Calculated properties

- cubic diamond (C), Mo in an interstitial position, neutral, defect concentration 1 × 10²⁰ cm⁻³: r2SCAN + T-matrix and Boltzmann transport (remark: this method missed its lab check) lattice thermal conductivity at 200 K 636 W/(m K), lattice thermal conductivity at 400 K 361 W/(m K), lattice thermal conductivity at 600 K 327 W/(m K)
- AlSb, H in an interstitial position, 1×10²⁰ cm⁻³ of defects in the -1 charge state, neglecting phonon-carrier scattering: HSE06 (partly with r2SCAN force constants) + T-matrix and Boltzmann transport (remark: the same calculation in r2SCAN missed its lab check on dopants that give free carriers; the defect's scattering is probably a little low; rough, as an atom is too loosely held to be harmonic) lattice thermal conductivity at 200 K 37.9 W/(m K), lattice thermal conductivity at 400 K 22.3 W/(m K), lattice thermal conductivity at 600 K 16.2 W/(m K)
- diamond-cubic Ge (Fd-3m), N on Ge's site, charge -1, no free-carrier scattering, 1e20 defects/cm³: PBEsol (partly with r2SCAN force constants) + T-matrix and Boltzmann transport (remark: the same calculation in r2SCAN missed its lab check on dopants that give free carriers; from a small supercell, whose images affect the defect strongly; the host's gap nearly or wholly closes in this functional; the force constants are rough) lattice thermal conductivity at 200 K 54.3 W/(m K), lattice thermal conductivity at 400 K 28.8 W/(m K), lattice thermal conductivity at 600 K 19.1 W/(m K)
- cubic BAs, Ge at the B position, 1×10²⁰ cm⁻³ of defects in the +1 charge state, neglecting phonon-carrier scattering: HSE06 (partly with r2SCAN force constants) + T-matrix and Boltzmann transport (remark: the same calculation in r2SCAN missed its lab check on dopants that give free carriers; from a small supercell, whose images affect the defect strongly) lattice thermal conductivity at 200 K 268 W/(m K), lattice thermal conductivity at 400 K 171 W/(m K), lattice thermal conductivity at 600 K 133 W/(m K)
- InP, Si at the In position, 1×10²⁰ cm⁻³ of defects in the +1 charge state, neglecting phonon-carrier scattering: HSE06 (partly with r2SCAN force constants) + T-matrix and Boltzmann transport (remark: the same calculation in r2SCAN missed its lab check on dopants that give free carriers; the defect's scattering is probably a little low) lattice thermal conductivity at 200 K 46.7 W/(m K), lattice thermal conductivity at 400 K 26.5 W/(m K), lattice thermal conductivity at 600 K 18.2 W/(m K)
- rhombohedral ZnInGaO4 (R3m), Cr at the Zn position, ordered cell, q = +2, 2 unpaired spins, no phonon-electron scattering, n_def = 1e20 cm⁻³, isotropic average: PBEsol (partly with r2SCAN force constants) + T-matrix and Boltzmann transport (remark: the same calculation in r2SCAN missed its lab check on dopants that give free carriers; the defect's scattering is probably a little low; leaves out scattering by the defect's spin or reorientation; the real, disordered material conducts heat much less well) lattice thermal conductivity at 200 K 32.0 W/(m K), lattice thermal conductivity at 400 K 14.3 W/(m K), lattice thermal conductivity at 600 K 9.24 W/(m K)
- Si, Ta at a substitutional site, charge state -1, 2 unpaired electrons, free-carrier scattering neglected, defect concentration 1 × 10²⁰ cm⁻³: PBEsol (partly with r2SCAN force constants) + T-matrix and Boltzmann transport (remark: the same calculation in r2SCAN missed its lab check on dopants that give free carriers; leaves out scattering by the defect's spin or reorientation; from a small supercell, whose images affect the defect strongly) lattice thermal conductivity at 200 K 58.2 W/(m K), lattice thermal conductivity at 400 K 36.2 W/(m K), lattice thermal conductivity at 600 K 26.8 W/(m K)
- ZnO, Zn vacancy, defect charge -2, conc. 1E20 cm-3, w/o free-carrier scattering, directional avg.: PBEsol (partly with r2SCAN force constants) + T-matrix and Boltzmann transport (remark: the same calculation in r2SCAN missed its lab check on dopants that give free carriers; the defect's scattering is probably a little low; a lower structure may have been missed; this charge state may not be the stable one; rough, as an atom is too loosely held to be harmonic) lattice thermal conductivity at 200 K 28.5 W/(m K), lattice thermal conductivity at 400 K 17.2 W/(m K), lattice thermal conductivity at 600 K 12.2 W/(m K)
- AlN, Mo in an interstitial position, neutral defects, 1 × 10²⁰ cm⁻³, directionally averaged: r2SCAN + T-matrix and Boltzmann transport (remark: this method missed its lab check) lattice thermal conductivity at 200 K 170 W/(m K), lattice thermal conductivity at 400 K 98.1 W/(m K), lattice thermal conductivity at 600 K 72.7 W/(m K)
- corundum (Al2O3), O vacancy, defect charge +2, conc. 1E20 cm-3, w/o free-carrier scattering, directional avg.: PBEsol (partly with r2SCAN force constants) + T-matrix and Boltzmann transport (remark: the same calculation in r2SCAN missed its lab check on dopants that give free carriers; the defect's scattering is probably a little low; a lower structure may have been missed; this charge state may not be the stable one) lattice thermal conductivity at 200 K 51.2 W/(m K), lattice thermal conductivity at 400 K 21.9 W/(m K), lattice thermal conductivity at 600 K 14.6 W/(m K)
- zinc-blende AlAs (F-43m), Sb on As's site, neutral, 1e20 defects/cm³: HSE06 (partly with r2SCAN force constants) + T-matrix and Boltzmann transport (remark: the same calculation in r2SCAN missed its lab check) lattice thermal conductivity at 200 K 73.8 W/(m K), lattice thermal conductivity at 400 K 40.5 W/(m K), lattice thermal conductivity at 600 K 28.0 W/(m K)
- BN (F-43m), Sb on B's site, charge +2, no free-carrier scattering, 1e20 defects/cm³: PBEsol (partly with r2SCAN force constants) + T-matrix and Boltzmann transport (remark: the same calculation in r2SCAN missed its lab check on dopants that give free carriers; the defect's scattering is probably a little low; from a small supercell, whose images affect the defect strongly) lattice thermal conductivity at 200 K 374 W/(m K), lattice thermal conductivity at 400 K 291 W/(m K), lattice thermal conductivity at 600 K 255 W/(m K)
- 4H-SiC (P63mc), Se on C's site, 4H polytype, hexagonal (h) C site, neutral, 1e20 defects/cm³, averaged over directions: r2SCAN + T-matrix and Boltzmann transport (remark: this method missed its lab check) lattice thermal conductivity at 200 K 277 W/(m K), lattice thermal conductivity at 400 K 124 W/(m K), lattice thermal conductivity at 600 K 85.7 W/(m K)
- GaN, Ag at the Ga position, defect charge -2, conc. 1E20 cm-3, w/o free-carrier scattering, directional avg.: HSE06 (partly with r2SCAN force constants) + T-matrix and Boltzmann transport (remark: the same calculation in r2SCAN missed its lab check on dopants that give free carriers; the defect's scattering is probably a little low) lattice thermal conductivity at 200 K 137 W/(m K), lattice thermal conductivity at 400 K 76.6 W/(m K), lattice thermal conductivity at 600 K 56.3 W/(m K)
- zinc-blende GeSi (F-43m), Pb at the Ge position, ordered structure, neutral charge state, defect concentration 1×10²⁰ cm⁻³: PBEsol (partly with r2SCAN force constants) + T-matrix and Boltzmann transport (remark: the same calculation in r2SCAN missed its lab check; the real, disordered material conducts heat much less well) lattice thermal conductivity at 200 K 54.6 W/(m K), lattice thermal conductivity at 400 K 32.7 W/(m K), lattice thermal conductivity at 600 K 24.1 W/(m K)
- bixbyite In2O3 (Ia-3), Ga at the In position, In position of site symmetry S6, defect charge +2, defect density 1E20/cm³, electron-phonon scattering not included: PBEsol (partly with r2SCAN force constants) + T-matrix and Boltzmann transport (remark: the same calculation in r2SCAN missed its lab check on dopants that give free carriers; the defect's scattering is probably a little low; rough, as an atom is too loosely held to be harmonic) lattice thermal conductivity at 200 K 12.8 W/(m K), lattice thermal conductivity at 400 K 6.95 W/(m K), lattice thermal conductivity at 600 K 5.03 W/(m K)
- rutile GeO2 (P4_2/mnm), Ga at the Ge position, defect charge -1, conc. 1E20 cm-3, w/o free-carrier scattering, directional avg.: r2SCAN + T-matrix and Boltzmann transport (remark: this method missed its lab check on dopants that give free carriers; the defect's scattering is probably a little low) lattice thermal conductivity at 200 K 90.1 W/(m K), lattice thermal conductivity at 400 K 36.0 W/(m K), lattice thermal conductivity at 600 K 22.6 W/(m K)
- monoclinic HfO2, P at the Hf position, defect charge -1, P in a relaxed off-site position, scattering by free carriers excluded, 1e20 defects per cm³, mean over crystal directions: r2SCAN + T-matrix and Boltzmann transport (remark: this method missed its lab check on dopants that give free carriers; the defect's scattering is probably a little low; the host's anharmonic force constants fit less well than usual) lattice thermal conductivity at 200 K 16.2 W/(m K), lattice thermal conductivity at 400 K 8.37 W/(m K), lattice thermal conductivity at 600 K 5.84 W/(m K)
- zinc-blende AlP, Mg at the Al position, 1×10²⁰ cm⁻³ of defects in the -1 charge state, neglecting phonon-carrier scattering: r2SCAN + T-matrix and Boltzmann transport (remark: this method missed its lab check on dopants that give free carriers; the defect's scattering is probably a little low) lattice thermal conductivity at 200 K 118 W/(m K), lattice thermal conductivity at 400 K 56.2 W/(m K), lattice thermal conductivity at 600 K 36.9 W/(m K)
- GaAs, Gd at the Ga position, neutral, defect concentration 1 × 10²⁰ cm⁻³: r2SCAN + T-matrix and Boltzmann transport (remark: this method missed its lab check) lattice thermal conductivity at 200 K 26.0 W/(m K), lattice thermal conductivity at 400 K 15.5 W/(m K), lattice thermal conductivity at 600 K 11.1 W/(m K)
- α-Ga2O3, Fe in an interstitial position, charge state +2, 4 unpaired electrons, free-carrier scattering neglected, defect concentration 1 × 10²⁰ cm⁻³, directionally averaged: PBEsol (partly with r2SCAN force constants) + T-matrix and Boltzmann transport (remark: the same calculation in r2SCAN missed its lab check on dopants that give free carriers; the defect's scattering is probably a little low; leaves out scattering by the defect's spin or reorientation) lattice thermal conductivity at 200 K 17.2 W/(m K), lattice thermal conductivity at 400 K 8.86 W/(m K), lattice thermal conductivity at 600 K 6.18 W/(m K)
- GaP, Si at the Ga position, 1×10²⁰ cm⁻³ of defects in the +1 charge state, neglecting phonon-carrier scattering: r2SCAN + T-matrix and Boltzmann transport (remark: this method missed its lab check on dopants that give free carriers; the defect's scattering is probably a little low) lattice thermal conductivity at 200 K 107 W/(m K), lattice thermal conductivity at 400 K 54.5 W/(m K), lattice thermal conductivity at 600 K 35.5 W/(m K)
- MgO, Mg vacancy, 1×10²⁰ cm⁻³ of defects in the -2 charge state, neglecting phonon-carrier scattering: r2SCAN + T-matrix and Boltzmann transport (remark: this method missed its lab check on dopants that give free carriers; the defect's scattering is probably a little low; the change in the bonds probably reaches beyond the atoms calculated; a lower structure may have been missed; this charge state may not be the stable one) lattice thermal conductivity at 200 K 62.8 W/(m K), lattice thermal conductivity at 400 K 31.8 W/(m K), lattice thermal conductivity at 600 K 21.1 W/(m K)